{"compound": "monoclinic GeSi2O6", "space_group": "C2, monoclinic", "system": "Li_i⁰ defect, 36-atom supercell", "method": "DFT (PBEsol)", "maximum host-atom displacement [Å]": 0.271}
{"compound": "spherocobaltite (cobaltous carbonate)", "method": "r2SCAN meta-GGA", "remark": "not the ground state", "net magnetization [μ_B/atom]": 0.60}